* Si3H, sheet, with Cl for the outermost H: DFT (LDA) CBM depth below vacuum 5.05 eV
* ordered Zr0.25Ti0.75O2(010) surface (No. 65), 10.0 Å thick: DFT-PBE CBM depth below vacuum 5.53 eV
* InN3ScY(010) surface (No. 44), 7.0 Å thick: r2SCAN+rVV10 CBM depth below vacuum 2.43 eV
* Al2NP(11-20) surface (No. 156), 8.7 Å thick: revPBE+D3(BJ) CBM depth below vacuum 3.92 eV
* zincblende CdTe(110) surface, 13.6 Å thick: HSE06@PBE CBM depth below vacuum 3.59 eV; vs experiment: CdTe (F-43m): electron affinity 4.28 eV (p-type)
* AsIn2N(11-20) surface (No. 160), 3.9 Å thick: DFT-PBEsol CBM depth below vacuum 3.93 eV
* ordered Ge0.5Si0.5O2(010) surface (No. 65), 9.3 Å thick: vdW-DF-cx CBM depth below vacuum 5.99 eV
* Ta2O5 (Cmmm), (010) surface, 6.5 Å film: HSE06@PBE CBM depth below vacuum 3.01 eV; vs experiment: Ta2O5 (phase not stated): electron affinity 3.3 eV